r²SCAN predicts that orthorhombic SrCu₅P₂ in #71 has a resistivity times mean free path along worst axis of 16.9 ×10⁻¹⁶ Ω m².
r²SCAN predicts that Y2Ga3Sn3 in Pmmm has a resistivity times mean free path along worst axis of 18.2 ×10⁻¹⁶ Ω m².
r²SCAN gives monoclinic CaEu₂ReO₆ in #14 a resistivity times mean free path along worst axis of 186 ×10⁻¹⁶ Ω m² and a spin polarisation of current of 100 %.
r²SCAN gives La11Ag9Au4 in Cmmm a resistivity times mean free path along worst axis of 29.2 ×10⁻¹⁶ Ω m².
r²SCAN predicts that Sr2YMg9 in R-3m has a resistivity times mean free path along worst axis of 18.1 ×10⁻¹⁶ Ω m².
r²SCAN predicts that orthorhombic PrNiGa in #62 has a resistivity times mean free path along worst axis of 22.2 ×10⁻¹⁶ Ω m².
r²SCAN gives orthorhombic La₈MgGa₂ in #71 a resistivity times mean free path along worst axis of 25.0 ×10⁻¹⁶ Ω m².
r²SCAN predicts that orthorhombic CaAg₁₀Zn₂ in #69 has a resistivity times mean free path along worst axis of 14.1 ×10⁻¹⁶ Ω m².
r²SCAN gives tetragonal PdCrO₄ in #109 a resistivity times mean free path along worst axis of 61.7 ×10⁻¹⁶ Ω m² and a spin polarisation of current of 100 %.
r²SCAN gives tetragonal Ag₂GaGeS₄ in #82 a resistivity times mean free path along worst axis of 138 ×10⁻¹⁶ Ω m² and a spin polarisation of current of -50 %.
r²SCAN gives tetragonal Sc₂MgAu in #123 a resistivity times mean free path along worst axis of 21.7 ×10⁻¹⁶ Ω m².
r²SCAN predicts that orthorhombic CaAu₇Ga₂Sn₂ in #65 has a resistivity times mean free path along worst axis of 19.0 ×10⁻¹⁶ Ω m².
r²SCAN gives orthorhombic Mg₃Pt₄Ge₄ in #71 a resistivity times mean free path along worst axis of 18.9 ×10⁻¹⁶ Ω m².
r²SCAN gives tetragonal MnAgZn₂ in #123 a resistivity times mean free path along worst axis of 12.4 ×10⁻¹⁶ Ω m².
r²SCAN predicts that Zr4IrGa in P4/mcc has a resistivity times mean free path along worst axis of 21.2 ×10⁻¹⁶ Ω m².
r²SCAN predicts that hexagonal Y₃Sc₃ReTe₂ in #189 has a resistivity times mean free path along worst axis of 46.1 ×10⁻¹⁶ Ω m².
r²SCAN gives orthorhombic ScInGe in #63 a resistivity times mean free path along worst axis of 31.2 ×10⁻¹⁶ Ω m².
r²SCAN predicts that orthorhombic BaPd₅Au₇ in #44 has a resistivity times mean free path along worst axis of 24.0 ×10⁻¹⁶ Ω m².
r²SCAN gives monoclinic Fe₂Rh₃Pt₄ in #12 a resistivity times mean free path along worst axis of 20.1 ×10⁻¹⁶ Ω m².
r²SCAN predicts that tetragonal LaPt₃Ga₄ in #123 has a resistivity times mean free path along worst axis of 19.7 ×10⁻¹⁶ Ω m².
r²SCAN predicts that orthorhombic TiCu₂Zn₂ in #71 has a resistivity times mean free path along worst axis of 26.1 ×10⁻¹⁶ Ω m².
r²SCAN predicts that orthorhombic MgRhPd₁₄ in #38 has a resistivity times mean free path along worst axis of 13.8 ×10⁻¹⁶ Ω m² and a spin polarisation of current of 25 %.
r²SCAN predicts that monoclinic TiTa₆C₃S₆ in #12 has a resistivity times mean free path along worst axis of 85.0 ×10⁻¹⁶ Ω m² and a spin polarisation of current of -51 %.
r²SCAN gives tetragonal PtIn₅ in #140 a resistivity times mean free path along worst axis of 41.0 ×10⁻¹⁶ Ω m².